- AgCuMg4In2S8 (Pm, no. 6): r²SCAN formation energy -1.12 eV per atom
- PbUO4 (Cmmm): r²SCAN magnetic moment 0.00 μB per atom